Simulation summary

ClCsK₂O (No. 127) | DFT-r2SCAN (remark: doubtful) | direction-averaged hole mass m_h (harmonic mean) 0.967 m0
(110)-oriented CrH₆K₂Na surface (No. 225), 11.4 Å film | DFT-HSE06 | net magnetization 0.3 μB per atom
AuInTe₃Zr (No. 11) | DFT-PBEsol | modulus of rigidity (Hill average) 16.86 GPa | Young's modulus E in the Hill approximation 43.46 GPa | Poisson's ratio (Voigt–Reuss–Hill average) 0.289 | aggregate compressional wave velocity V_P 2.683 km s⁻¹ | transverse sound velocity v_t of the polycrystalline aggregate 1.462 km s⁻¹ | θ_D from elastic constants 160.7 K
YCu3Al2 (Cmmm), Lu substituting for Y, 1 in 6 | N12 | D(E) averaged from about 0.4 eV below to about 0.4 eV above E_F 0.396 states/eV per atom
(110)-oriented PdPt₃W₂ surface (No. 25), 6.8 Å film | mBEEF | D(E) averaged from about 0.2 eV below to about 0.2 eV above E_F 0.693 states/eV per atom
SrNiF4 (Cmc21), (010) surface, 21.5 Å film | r²SCAN+rVV10 (remark: not the ground state) | CBM depth below vacuum 3.4 eV
IrPdYb (No. 74) | DFT-HSE06 (remark: 4f levels left out) | theoretical electronic band gap 0.0 eV
As₃Ga₂In₂P (No. 35), Mg(In), 1 in 8 | DFT-HSE06 | theoretical largest E_g near the Fermi energy 0.903 eV | theoretical HOMO-LUMO gap 0.000 eV
BiIn₃Sb₂Te₉ (No. 1), neutral Bi(In) (site 1 of 3), 30-atom cell, from the pure elements | rVV10 | energy of formation 0.0 eV
PtRhRu₂ (No. 99) | DFT-PBEsol | D(E) averaged from about 0.2 eV below to about 0.2 eV above E_F 1.072 states/eV per atom | average Fermi velocity 4.910 10⁵ m/s | modulus of rigidity (Hill average) 181.4 GPa | Young's modulus E in the Hill approximation 457.1 GPa | elastic stiffness coefficient c11 620.2 GPa | elastic stiffness coefficient c12 121.3 GPa
MoIrO6 (P4/mnc) | MS-PBEl | D(E) averaged from about 0.4 eV below to about 0.4 eV above E_F 0.423 states/eV per atom
(112̄0)-oriented Co₂IrPt surface (No. 166), 4.0 Å film | DFT-r2SCAN | work function φ 4.5 eV
(111)-oriented AuCu3-type Ir₃U surface, 9.2 Å film | LDA+SOC | work function φ 4.6 eV
(100)-oriented Au₃V surface (No. 129), 4.7 Å film | DFT (LDA) | work function φ 4.8 eV
Hf5Ge3 (P63/mcm), Al substituting for Ge, 1 in 12 | r²SCAN+SOC (remark: doubtful: it includes the strain energy of another functional's geometry) | ΔE_sub 0.8 eV
ordered Si₂Se₀.₂₅S₀.₇₅ (No. 8) | DFT-HSE06 (remark: doubtful: it includes the strain energy of another functional's geometry) | mixing energy relative to Si₂Se and Si₂S in the Cmcm structure -0.139 meV/atom
AlGaN₂Ti₄ (No. 187), neutral Oᵢ, 32-atom cell | r²SCAN+rVV10 | D(E) averaged from about 0.4 eV below to about 0.4 eV above E_F 0.402 states/eV per atom
Na2TiO3, (001) film, about 8 Å thick | DFT-r2SCAN | VBM depth below vacuum 5.3 eV
(100)-oriented lead metastannate surface (No. 12), 12.6 Å film | DFT-PBEsol | VBM depth below vacuum 6.6 eV
Bi₂O₉Si₃ (No. 176), Ge(O) (next to 2 Si), 1 in 18 | SevenNet-0 (machine-learned potential) (remark: doubtful) | ΔE_sub 6.6 eV
(112̄0)-oriented B₄CaV surface (No. 191), 6.1 Å film | DFT-PBEsol | surface energy γ 2.5 J/m²
RuPdGa2 (P4/mmm), (110) surface, 6.5 Å film | PET-MAD-S 1.6 (machine-learned potential) | surface energy γ 1.6 J/m²
As₅PSc₆ (No. 12) | PET-OMat-S (machine-learned potential) | modulus of rigidity (Hill average) 52.05 GPa | Young's modulus E in the Hill approximation 129.3 GPa | Poisson's ratio (Voigt–Reuss–Hill average) 0.242 | aggregate compressional wave velocity V_P 5.776 km s⁻¹ | transverse sound velocity v_t of the polycrystalline aggregate 3.368 km s⁻¹ | θ_D from elastic constants 407.3 K
In₂NiSc₃ (No. 123) | optB88-vdW (remark: doubtful: a missing or small moment may come from starting with too little spin, or none) | highest spin moment of any atom 0.011 μ_B
PtCuAl (F-43m) | PET-OMat-S (machine-learned potential) | aggregate compressional wave velocity V_P 3.923 km s⁻¹ | transverse sound velocity v_t of the polycrystalline aggregate 1.061 km s⁻¹ | θ_D from elastic constants 140.8 K
(110)-oriented Co₄Ga₃Zn surface (No. 123), 6.0 Å film | DFT-r2SCAN (remark: doubtful) | work function φ 4.6 eV
Ba2LaRuO6 (P-1), Lu substituting for Ba, 12.5% Lu | DFT-r2SCAN (remark: not the ground state; doubtful: differences from other cells or methods may come from unequal k-meshes, smearings or other settings) | highest spin moment of any atom 1.772 μ_B
Mn3Ga4 (R-3m), (10-11) surface, 7.1 Å film | DFT-r2SCAN | D(E) averaged from about 0.2 eV below to about 0.2 eV above E_F 0.471 states/eV per atom | spin polarization near E_F -25.56 % | highest spin moment of any atom 3.824 μ_B
FeMg₂O₆Ta (No. 146), neutral V(O) (site 1 of 2), 40-atom cell | DFT-HSE06 (remark: not the ground state) | theoretical largest E_g near the Fermi energy 1.341 eV | theoretical HOMO-LUMO gap 0.386 eV | net spin magnetization integrated over the cell 18 μ_B | highest spin moment of any atom 4.142 μ_B
Ga₃In₃P₂Sb₄ (No. 8), Sn(In) (site 1 of 3), 1 in 9 | DFT-r2SCAN | D(E) averaged from about 0.4 eV below to about 0.4 eV above E_F 0.117 states/eV per atom
AgCsNa₂O₂ (No. 69) | DFT-r2SCAN | median energy of optical transitions 5.833 eV
Be2SnGeP4 (I-4) | DFT-PBEsol (remark: without LO-TO splitting) | maximum zone-center phonon frequency (no LO-TO splitting) 615 cm^-1